{"formula": "RuPtZnAl", "sg": "F-43m", "case": "neutral aluminum vacancy defect (VAl), 32-atom cell, chemical potentials of the pure elements", "xc": "r2SCAN+SOC", "remark": "doubtful", "E_form [eV]": 4.21}
{"formula": "Al3PAs2", "sg": "C2", "case": "neutral phosphorus vacancy defect (VP), 48-atom cell, chemical potentials of the pure elements", "xc": "SevenNet-l3i5+D3(BJ) (machine-learned potential)", "E_form [eV]": 3.66}
{"formula": "Ta2TiC2Si", "sg": "I4mm", "case": "neutral silicon vacancy defect (VSi), 30-atom cell, chemical potentials of the pure elements", "xc": "r2SCAN meta-GGA", "E_form [eV]": 1.39}
{"formula": "Pd14AuBi", "sg": "P4/mmm", "case": "neutral hydrogen interstitial (H_i), 32-atom cell, chemical potentials of the pure elements", "xc": "r2SCAN+SOC", "E_form [eV]": -0.14}
{"formula": "In5Al3P7As", "sg": "R3m", "case": "neutral indium vacancy defect (VIn) (site 2 of 5), 64-atom cell, chemical potentials of the pure elements", "xc": "DFT (PBEsol)", "E_form [eV]": 4.01}
{"formula": "AuAlS2", "sg": "R-3m", "case": "neutral S vacancy, 64-atom cell, from the pure elements", "xc": "HSE06 hybrid DFT", "remark": "doubtful: it includes the strain energy of another functional's geometry", "E_form [eV]": 2.25}
{"formula": "In6AlSb7", "sg": "I-4m2", "case": "neutral antimony vacancy defect (VSb) (site 2 of 4), 28-atom cell, chemical potentials of the pure elements", "xc": "AM05", "remark": "doubtful: it includes the strain energy of another functional's geometry", "E_form [eV]": 2.05}
{"formula": "Ba3Pt7Cu2", "sg": "R-3m", "case": "neutral platinum antisite on the copper site (PtCu), 36-atom cell, chemical potentials of the pure elements", "xc": "r2SCAN+SOC", "remark": "doubtful: it includes the strain energy of another functional's geometry", "E_form [eV]": 0.04}
{"formula": "In2AlPAs2", "sg": "P3m1", "case": "neutral phosphorus vacancy defect (VP) (next to 3 Al and 1 In), 48-atom cell, chemical potentials of the pure elements", "xc": "mBEEF", "remark": "doubtful: it includes the strain energy of another functional's geometry", "E_form [eV]": 3.57}
{"formula": "Mg3ScPt12", "sg": "P4/mmm", "case": "neutral Mg-on-Pt antisite (site 5 of 5), 32-atom cell, from the pure elements", "xc": "r2SCAN meta-GGA", "E_form [eV]": -1.08}
{"formula": "Zr5TaSi4", "sg": "P4/m", "case": "neutral silicon vacancy defect (VSi), 30-atom cell, chemical potentials of the pure elements", "xc": "MACE-MPA-0 (machine-learned potential)", "E_form [eV]": 3.35}
{"formula": "Cs2TlTiCl6", "sg": "R-3", "case": "neutral chlorine vacancy defect (VCl), 30-atom cell, chemical potentials of the pure elements", "xc": "r2SCAN meta-GGA", "remark": "doubtful", "E_form [eV]": 3.13}
{"formula": "CuIn5S4Se4", "sg": "P-42m", "case": "neutral selenium vacancy defect (VSe), 28-atom cell, chemical potentials of the pure elements", "xc": "SG4", "remark": "doubtful: it includes the strain energy of another functional's geometry", "E_form [eV]": 1.77}
{"formula": "Ba2GaAl4Si3", "sg": "P-4m2", "case": "neutral Ga-on-Si antisite (4-fold site), 40-atom cell, from the pure elements", "xc": "DFT (PBEsol)", "E_form [eV]": -0.32}
{"formula": "Ti6InBi", "sg": "Pm-3", "case": "neutral helium interstitial (He_i), 32-atom cell, chemical potentials of the pure elements", "xc": "r2SCAN meta-GGA", "E_form [eV]": 2.68}
{"formula": "Ca2LuSbO6", "sg": "R-3", "case": "neutral oxygen vacancy defect (VO), 40-atom cell, chemical potentials of the pure elements", "xc": "MACE-MPA-0 (machine-learned potential)", "E_form [eV]": 4.28}
{"formula": "MgCr2Te4", "sg": "Fd-3m", "case": "neutral Mg-on-Cr antisite, 28-atom cell, from the pure elements", "xc": "MACE-MPA-0 (machine-learned potential)", "E_form [eV]": -0.87}
{"formula": "Zr3TaS8", "sg": "R-3m", "case": "neutral sulfur self-interstitial (S_i), 24-atom cell, chemical potentials of the pure elements", "xc": "r2SCAN+SOC", "remark": "doubtful: it includes the strain energy of another functional's geometry", "E_form [eV]": 1.36}
{"formula": "TiSn3S4Se4", "sg": "C2", "case": "neutral selenium vacancy defect (VSe) (site 1 of 2), 24-atom cell, chemical potentials of the pure elements", "xc": "r2SCAN meta-GGA", "E_form [eV]": 1.14}
{"formula": "LaYCu2O2Te2", "sg": "P4mm", "case": "neutral lanthanum vacancy defect (VLa), 32-atom cell, chemical potentials of the pure elements", "xc": "r2SCAN meta-GGA", "remark": "doubtful", "E_form [eV]": 7.05}
{"formula": "Pb7S3Se4", "sg": "Cm", "case": "neutral lead self-interstitial (Pb_i), 42-atom cell, chemical potentials of the pure elements", "xc": "HSE06 hybrid DFT", "remark": "doubtful: it includes the strain energy of another functional's geometry", "E_form [eV]": 2.79}
{"formula": "Y3GeTe2", "sg": "P-3m1", "case": "neutral Te-on-Ge antisite, 24-atom cell, from the pure elements", "xc": "DFT (PBEsol)", "E_form [eV]": -0.79}
{"formula": "Au4In4Bi3Sb", "sg": "Cm", "case": "neutral gold vacancy defect (VAu) (next to 4 Bi, 3 In and 1 Sb), 36-atom cell, chemical potentials of the pure elements", "xc": "DFT (PBEsol)", "E_form [eV]": 0.62}
{"formula": "Mg6In2N", "sg": "P4/mmm", "case": "neutral neon interstitial (Ne_i), 36-atom cell, chemical potentials of the pure elements", "xc": "DFT (PBEsol)", "E_form [eV]": 2.59}
{"formula": "BaIrPdIn2", "sg": "P4/nmm", "case": "neutral In-on-Ir antisite, 30-atom cell, from the pure elements", "xc": "r2SCAN meta-GGA", "E_form [eV]": -0.06}
{"formula": "Co3Ni", "sg": "P6_3/mmc", "case": "neutral hydrogen interstitial (H_i), Co-rich limit, 24-atom supercell", "xc": "DFT (PBEsol)", "E_form [eV]": -0.03}
{"formula": "YRhPt", "sg": "Imma", "case": "neutral platinum vacancy defect (VPt), 36-atom cell, chemical potentials of the pure elements", "xc": "PET-OMat-S (machine-learned potential)", "E_form [eV]": 2.71}
{"formula": "Be2CdZn2Se5", "sg": "R3m", "case": "neutral cadmium vacancy defect (VCd), 40-atom cell, chemical potentials of the pure elements", "xc": "OFR2", "remark": "doubtful: it includes the strain energy of another functional's geometry", "E_form [eV]": 2.43}
{"formula": "V6CrGe", "sg": "Pm-3", "case": "neutral vanadium vacancy defect (Va_V), 32-atom cell, chemical potentials of the pure elements", "xc": "r2SCAN+rVV10", "E_form [eV]": 3.23}
{"formula": "Ca2MnPd9", "sg": "P4/mmm", "case": "neutral palladium vacancy defect (VPd) (site 2 of 4), 24-atom cell, chemical potentials of the pure elements", "xc": "r2SCAN meta-GGA", "E_form [eV]": 0.92}
{"formula": "Mg2Si", "sg": "P4/nmm", "case": "neutral magnesium antisite on the silicon site (MgSi), Mg-rich limit, 24-atom supercell", "xc": "MACE-MPA-0 (machine-learned potential)", "E_form [eV]": 1.13}
{"formula": "Hf3Ta4C7", "sg": "C2/m", "case": "neutral tantalum antisite on the hafnium site (TaHf) (site 2 of 2), 42-atom cell, chemical potentials of the pure elements", "xc": "DFT (PBEsol)", "E_form [eV]": 0.34}